## LiCl·6H2O (C2)
r2SCAN+D3 results
net magnetization: 0.0 μ_B/atom

## tetragonal K2BaSnS4 (No. 121)
r2SCAN+rVV10 results
net magnetization: 0.0 μ_B/atom

## monoclinic TaI2Br3 (No. 12)
r2SCAN+rVV10 results
net magnetization: 0.0 μ_B/atom

## rhombohedral Li3CaVN3 (No. 148)
r2SCAN+rVV10 results
net magnetization: 0.0 μ_B/atom

## tetragonal CdMn3O4 (No. 121)
r2SCAN+U results
net magnetization: 0.0 μ_B/atom

## C49 hafnium disilicide
DFT-r2SCAN results
net magnetization: 0.0 μ_B/atom

## LiSr3TaO6 (R-3c)
DFT-r2SCAN results
net magnetization: 0.0 μ_B/atom

## monoclinic Na2In2GeSe6 (No. 9)
r2SCAN+rVV10 results
net magnetization: 0.0 μ_B/atom

## monoclinic CuCdBS3 (No. 9)
HSEsol results
net magnetization: 0.0 μ_B/atom

## tetragonal CaRu2P2 (No. 139)
DFT-PBEsol results
net magnetization: 0.0 μ_B/atom

## orthorhombic Ti2O3F2 (No. 55)
r2SCAN+rVV10 results
net magnetization: 0.0 μ_B/atom

## tetragonal SrPt2Ge2 (No. 139)
DFT-r2SCAN results
net magnetization: 0.0 μ_B/atom